Calculated properties

Formula; Space group; System; Theory; Volume per atom [Å^3/atom]
W2NbCN2; #8; -0.75% biaxial strain in the (001) plane; PET-MAD-S 1.6 (machine-learned potential); 10.4
SnZrO4; #65; -; MACE-MPA-0 (machine-learned potential); 13.0